According to PBEsol ΔSCF on r2SCAN+rVV10 geometries, a surface Rh atom (bonded to 9 Rh, and to N of the adsorbate; 0.2 Å above the adsorbate-free surface's top heavy atom; one of 2 alike) beside the adsorbed product of the step Hf(NMe2)4 → Hf(NMe2)3* + NMe2* on clean Rh(111) (coverage 1.01 per nm²) (remark: its lab check passed, but had no case like this; the product may have lower forms) has a core-level Rh 3d5/2 binding energy (from the Fermi level, calibrated to one measured line) of 307.02 eV and a core-level Rh 3d5/2 binding-energy shift (relative to the substrate's own line) of -0.20 eV.